Simulation summary

Calculations on the reaction N-H* + Ru(EtCp)(dmpd) → N-Ru(EtCp)* + Hdmpd (Ru(EtCp)(dmpd) = (2,4-dimethylpentadienyl)(ethylcyclopentadienyl)ruthenium) at a full inhibitor layer of acetic acid (bound by AcOH + NH2* → C2H3O2* + NH3; 4.3 per nm²), less one molecule per cell, on amorphous Si3N4 with 4.3 NH2 and 4.3 NH per nm² (1.16 nm² cell, gas at 10 Pa) with transition-state theory on rev-vdW-DF2//r²SCAN+rVV10 (remark: not checked against measurements; from a constrained structure, not a true saddle; its edge-sharing tetrahedra may be unusually reactive; one patch of a glass that a learned potential made; the slab has a lower form; with estimated vibrations) yield an Arrhenius E_a of the reaction from the adsorbed state at 250 °C of 3.19 eV, a log10 of the forward rate constant from the adsorbed state (s⁻¹) at 250 °C of -16.5, a log10 k_r (reverse reaction, k_r in s⁻¹) at 250 °C of 4.7 and a log10 γ (γ = reaction probability per collision) at 250 °C of -27.7.
Calculations on the reaction Hf(NMe2)4 → C8H23HfN4* + H* (by C-H scission; Hf(NMe2)4 = tetrakis(dimethylamido)hafnium) at a full inhibitor layer of butanethiol (bound by BuSH → C4H9S* + ½ H2; 5.9 per nm²), less one molecule per cell, on bare Mo(110) slab (1.54 nm² cell, gas at 10 Pa) with transition-state theory on rev-vdW-DF2//r²SCAN+rVV10 (remark: not checked against measurements; a higher saddle may lie on the way; an unconfirmed saddle; with estimated vibrations) yield an Arrhenius E_a of the reaction from the adsorbed state at 250 °C of 2.54 eV, a log10 of the forward rate constant from the adsorbed state (s⁻¹) at 250 °C of -15.3 and a log10 γ (γ = reaction probability per collision) at 250 °C of -30.6.
Calculations on the reaction HfCp(NMe2)3 → C11H22HfN3* + H* (by C-H scission; HfCp(NMe2)3 = (cyclopentadienyl)tris(dimethylamido)hafnium) at a full inhibitor layer of benzaldehyde (bound by benzaldehyde → C7H5O* + ½ H2; 2.0 per nm²) on bare W(110) slab (1.48 nm² cell, gas at 10 Pa) with transition-state theory on optB88-vdW//r²SCAN+rVV10 (remark: not checked against measurements; an unconfirmed saddle; with estimated vibrations) yield an Arrhenius E_a of the reaction from the adsorbed state at 250 °C of 0.89 eV, a log10 of the forward rate constant from the adsorbed state (s⁻¹) at 250 °C of -0.4 and a log10 γ (γ = reaction probability per collision) at 250 °C of -10.8.
Calculations on the reaction HfCp(OMe)3 → C8H13HfO3* + H* (by C-H scission; HfCp(OMe)3 = (cyclopentadienyl)trimethoxohafnium) at a full inhibitor layer of acetic acid (bound by AcOH → C2H3O2* + ½ H2; 7.6 per nm²), less one molecule per cell, on bare Ru(0001) (1.57 nm² cell, gas at 10 Pa) with transition-state theory on optB88-vdW//r²SCAN+rVV10 (remark: not checked against measurements; with estimated vibrations) yield an Arrhenius E_a of the reaction from the adsorbed state at 250 °C of 1.58 eV, a log10 of the forward rate constant from the adsorbed state (s⁻¹) at 250 °C of -6.8, a log10 k_r (reverse reaction, k_r in s⁻¹) at 250 °C of 11.5 and a log10 γ (γ = reaction probability per collision) at 250 °C of -17.0.
With transition-state theory on HSE06-D3(BJ)//r²SCAN+rVV10, we obtain for the reaction [C2H3O2]* + Ru(PhEt)(Et-chd) → [C2H3O2]Ru(PhEt)* + Et-chd (Ru(PhEt)(Et-chd) = (1-ethyl-1,4-cyclohexadiene)(ethylbenzene)ruthenium) at a full inhibitor layer of acetic acid (bound by AcOH + OH* → C2H3O2* + H2O; 3.4 per nm²) on amorphous SiO2 surface bearing 4.1 OH groups per nm² (1.45 nm² cell, gas at 10 Pa) (remark: not checked against measurements; from a constrained structure, not a true saddle; one patch of a glass that a learned potential made; the products lie above the transition state; the slab has a lower form; with estimated vibrations) an Arrhenius E_a of the reaction from the adsorbed state at 250 °C of 2.47 eV, a log10 of the forward rate constant from the adsorbed state (s⁻¹) at 250 °C of -10.8 and a log10 γ (γ = reaction probability per collision) at 250 °C of -23.3.
Calculations on the reaction F* + HfCl4 → Cl* + HfFCl3 on F-covered TiN(111) with all sites of the next N plane occupied by F (0.93 nm² cell, gas at 10 Pa) with transition-state theory on r²SCAN+rVV10 (remark: this method missed its lab check on sticking probabilities) yield an Arrhenius E_a of the reaction from the adsorbed state at 250 °C of 0.89 eV, a log10 of the first-order pre-exponential factor for reaction of the adsorbed species in s⁻¹ at 250 °C of 11.8, a log10 of the forward rate constant from the adsorbed state (s⁻¹) at 250 °C of 3.2, a log10 k_r (reverse reaction, k_r in s⁻¹) at 250 °C of 0.4 and a log10 γ (γ = reaction probability per collision) at 250 °C of -9.8.
Calculations on the reaction [C6H5N]H* + AlMe3 → [C6H5N]AlMe2* + CH4 (AlMe3 = trimethylaluminium) at a full inhibitor layer of aniline (bound by aniline + OH* → C6H6N* + H2O; 4.5 per nm²), less one molecule per cell, on amorphous Al2O3 surface bearing 7.2 OH groups per nm² (1.11 nm² cell, gas at 10 Pa) with transition-state theory on optB88-vdW//r²SCAN+rVV10 (remark: not checked against measurements; one patch of a glass that a learned potential made; the slab has a lower form; with estimated vibrations) yield an Arrhenius E_a of the reaction from the adsorbed state at 250 °C of 0.90 eV, a log10 of the forward rate constant from the adsorbed state (s⁻¹) at 250 °C of 0.5, a log10 k_r (reverse reaction, k_r in s⁻¹) at 250 °C of -0.2 and a log10 γ (γ = reaction probability per collision) at 250 °C of -6.0.
With transition-state theory on rev-vdW-DF2//r²SCAN+rVV10, we obtain for the reaction Hf(NMe2)4 → C8H23HfN4* + H* (by C-H scission; Hf(NMe2)4 = tetrakis(dimethylamido)hafnium) at a full inhibitor layer of 1,3-dimethylimidazol-2-ylidene (bound by IMe → C5H7N2* + ½ H2; 3.4 per nm²), less one molecule per cell, on bare Cu(111) slab (1.48 nm² cell, gas at 10 Pa) (remark: not checked against measurements; from a constrained structure, not a true saddle; its electronic state is in doubt; the inhibitors move aside, over an unknown barrier; with estimated vibrations) an Arrhenius E_a of the reaction from the adsorbed state at 250 °C of 1.64 eV, a log10 of the forward rate constant from the adsorbed state (s⁻¹) at 250 °C of -5.9 and a log10 γ (γ = reaction probability per collision) at 250 °C of -18.0.
Calculations on the reaction Hf(NMe2)4 → HfC8H24N4(H)* (in which the surface's O-H bond parts, with what it took from the surface in brackets; Hf(NMe2)4 = tetrakis(dimethylamido)hafnium) at a full inhibitor layer of trimethoxy(propyl)silane (bound by Si(nPr)(OMe)3 + H* → SiC5H13O2* + CH4O; 2.5 per nm²) on amorphous HfO2 with 6.7 OH per nm² (1.19 nm² cell, gas at 10 Pa) with transition-state theory on r²SCAN+rVV10 (remark: not checked against measurements; an unconfirmed saddle; one patch of a glass that a learned potential made; with estimated vibrations) yield an Arrhenius E_a of the reaction from the adsorbed state at 250 °C of 1.01 eV, a log10 of the first-order pre-exponential factor for reaction of the adsorbed species in s⁻¹ at 250 °C of 9.9, a log10 of the forward rate constant from the adsorbed state (s⁻¹) at 250 °C of 0.2, a log10 k_r (reverse reaction, k_r in s⁻¹) at 250 °C of 12.5 and a log10 of forward reaction events per site per second at 250 °C, disregarding the reverse reaction of -9.2.
Calculations on the reaction O-H* + Ru(tmm)(CO)3 → O-Ru(CO)3(tmm·H)* (Ru(tmm)(CO)3 = tricarbonyl(trimethylenemethane)ruthenium) at a full inhibitor layer of (dimethylamino)trimethylsilane (bound by SiMe3(NMe2) + H* → SiC3H9* + C2H7N; 3.4 per nm²), less one molecule per cell, on amorphous TiO2 surface bearing 4.1 OH groups per nm² (1.46 nm² cell, gas at 10 Pa) with transition-state theory on rev-vdW-DF2//r²SCAN+rVV10 (remark: not checked against measurements; one patch of a glass that a learned potential made; with estimated vibrations) yield an Arrhenius E_a of the reaction from the adsorbed state at 250 °C of 0.66 eV, a log10 of the forward rate constant from the adsorbed state (s⁻¹) at 250 °C of 4.9, a log10 k_r (reverse reaction, k_r in s⁻¹) at 250 °C of 4.2 and a log10 of forward reaction events per site per second at 250 °C, disregarding the reverse reaction of -4.5.
With transition-state theory on rev-vdW-DF2//r²SCAN+rVV10, we obtain for the reaction Mo(cht)(CO)3 → Mo(cht)(CO)2* + CO (Mo(cht)(CO)3 = tricarbonyl(cycloheptatriene)molybdenum) on Cu2O(100) with 5.6 bridging OH per nm² (a model of copper's native oxide) (1.43 nm² cell, gas at 10 Pa) (remark: this method missed its lab check on sticking probabilities) an Arrhenius E_a of the reaction from the adsorbed state at 250 °C of 1.48 eV, a log10 of the forward rate constant from the adsorbed state (s⁻¹) at 250 °C of -2.0, a log10 k_r (reverse reaction, k_r in s⁻¹) at 250 °C of 8.0 and a log10 γ (γ = reaction probability per collision) at 250 °C of -13.6.